Calculated properties

At the PBEsol level, Ni in bcc Mo (at the Σ3 (110) twist GB) (1.19 solute atoms per nm²) (remark: the same calculation in r2SCAN missed its lab check) shows a minimum segregation energy over all sites, relative to the most stable bulk Mo site (negative if bound) of -0.38 eV. According to rev-vdW-DF2, H diffusion along the coincidence interface of Mo(110) with two sheets of graphene (matched at 16:22 surface cells, rotated by 6.2°, graphene strained by -0.1% and -2.6%) (remark: the same calculation in r2SCAN missed its lab check; an idealized interface) has an E_seg relative to the most stable bulk Mo site (negative = bound) of -0.99 eV. At the r2SCAN level, Cl diffusion along the coincidence interface of Mo(001) with TiN(001) (matched at 8:9 surface cells, rotated by 45°, TiN strained by -0.7% and -0.7%) (remark: this method missed its lab check; an idealized interface) shows an E_seg relative to the most stable bulk Mo site (negative = bound) of -3.34 eV.